formula & symmetry & method & compression modulus [GPa] \\
\hline
SnNbTi2 & Cmcm & DFT-PBEsol & 139 \\
HfZrO4 & P21/c & r2SCAN+rVV10 & 224 \\